DFT results

ZrAgAl (P63/mmc), Zn substituting for Al, 1 in 12 by hybrid DFT (HSE06) => density of states within about 0.4 eV of the Fermi energy 0.562 states/eV per atom